Simulation summary

According to r2SCAN+rVV10 on rescaled PBEsol geometries, a (375)-oriented NiSi$_2$ surface (fluorite structure, unreconstructed, terrace ending in a whole Si-Ni-Si layer, vicinal to (111), third lowest-energy edge termination in PBEsol at midway chemical potentials, whose least coordinated atom is Ni with 4 neighbours, with 1 fewer Si atom per period than the crystal and its terraces would have) (remark: not checked against measurements) has a work function of 4.7 eV.
According to r2SCAN+rVV10 on rescaled PBEsol geometries, the (3 3 $\bar{2}$) face of MoSi$_2$ (C11b structure, unreconstructed, vicinal to (110), second lowest-energy edge termination in PBEsol at midway chemical potentials, whose least coordinated atom is Si with 5 neighbours, stoichiometric) (remark: not checked against measurements) has a work function of 4.4 eV.